Computed values

Crystal, System, Method, Remark, Energy to detach one atom as an isolated adatom [eV]
"a 5-atom In cluster on bare Ge(100), with buckled dimers (p(2×2))", "lowest form found, unreacted with the surface", PBEsol, the same calculation in r2SCAN+rVV10 missed its lab check; may include a change of the surface itself; a cluster changed between flat and heaped in this method; the flat form isn't level, 0.34